Computed values

VP2 (space group #12) was studied in HSE06 hybrid DFT, where its theoretical bandgap equals 0.0 eV.